* BaSeBr in Immm, No. 71, -3% uniaxial strain along [010]: r²SCAN longest distance from Se to its first shell of neighbours 2.404 Å, mean transverse strain 0.915 %
* RhPtAl2 in Cmmm: vdW-DF density of states within about 0.2 eV of the Fermi level 0.311 states/eV per atom, mean Fermi velocity 7.454 10⁵ m/s
* NiAgBi₄ in P4/mmm, No. 123: HSE06 density of states within about 0.2 eV of the Fermi level 0.376 states/eV per atom
* MgCd₂ZnTe₄ in R3m, No. 160: GGA-PBEsol formation energy -0.48 eV per atom
* BiGaO₃ in Cm, No. 8, at 6 GPa: LDA calculated smallest direct gap 2.753 eV
* GaSe in P6₃/mmc, No. 194: v2-sregTM density of states within about 0.2 eV of the Fermi level 0.382 states/eV per atom, mean Fermi velocity 6.762 10⁵ m/s
* SrMg2AsP in P3m1, 1 + 1 superlattice: B1WC calculated band gap 2.09 eV
* half-Heusler MgPdSb: r²SCAN density 6.724 g/cm³, mean distance to the nearest neighbour 2.726 Å, lattice constant a 6.295 Å, mean distance from the Pd site to its 8 nearest neighbours 2.726 Å [observed: a = 6.283 Å (filled zincblende type)]